Q: What does PBEsol give for Pu₂Ir₃Rh₃B₄ in P6/mmm, No. 191 (2/2 superlattice)?
A: The ρ is 15.05 g/cm^3, the average nearest-neighbor distance ⟨dNN⟩ is 2.283 angstrom, the length of lattice vector a is 5.586 angstrom, the unit cell dimension c is 11.56 angstrom, the average distance between Rh and its 4 nearest neighbours is 2.158 angstrom and the average distance between Ir and its 4 nearest neighbours is 2.173 angstrom.

Task: estimate the PET-OMat-S (machine-learned potential) result for VCr2 in I4/mmm.
Answer: volume 12.1 Å^3/atom

Task: estimate the TM result for Li₂Au₂SeS in Amm2, No. 38 (1/1 superlattice).
Answer: harmonic mean of the directional hole effective masses 0.491 mₑ

Q: What does SG4 give for TiGeO4 in P21 (2 + 2 superlattice)?
A: The electron effective mass is 2.97 mₑ.

Q: What does TM give for Zr₄IrCu in P4/mmm, No. 123 (remark: doubtful: it includes the strain energy of another functional's geometry)?
A: The ΔEf is -0.33 eV per atom.

Q: What does TM give for a freestanding sheet of CrSCl (remark: doubtful)?
A: The valence band maximum below the vacuum level is 6.57 eV.

Q: What does PET-OMat-S (machine-learned potential) give for LaZrP₂ in R3̄m, No. 166?
A: The ΔEf is -1.48 eV per atom.

Q: What does SOGGA give for MnRhCoGa in F4̄3m, No. 216?
A: The volume is 12.2 Å^3/atom.

Q: What does SevenNet-0 (machine-learned potential) give for Li₂Lu₂Pd₂SiGe in R3m, No. 160 (1/1 superlattice)?
A: The bulk modulus K is 88 GPa.

Task: estimate the r²SCAN-L result for Cs₂RuI₆ in Fm3̄m, No. 225 (remark: doubtful: it includes the strain energy of another functional's geometry).
Answer: ΔEf -1.01 eV per atom

Q: What does PBEsol give for LiRuNiGa in F4̄3m, No. 216?
A: The volume is 11.9 Å^3/atom.

Q: What does r2SCAN give for CoNiPt₂ in Pmmm, No. 47 (4/4 superlattice)?
A: The computed bandgap energy is 0.00 eV.

Q: What does r²SCAN+D3(BJ) give for ZrTaSTe3 in P3m1?
A: The DOS near EF (about ±0.4 eV) is 0.422 states/eV per atom.

Q: What does PET-OMat-S (machine-learned potential) give for TaWRh₄Ni₂ in Amm2, No. 38 (1/1 superlattice)?
A: The volume is 13.8 Å^3/atom.

Q: What does LDA give for LiIr₂Si in Fm3̄m, No. 225?
A: The bulk modulus K is 265 GPa.

Task: estimate the HSE06 result for BaMg₃Ag₂ in P6/mmm, No. 191 (remark: doubtful: it includes the strain energy of another functional's geometry).
Answer: ΔEf -0.19 eV per atom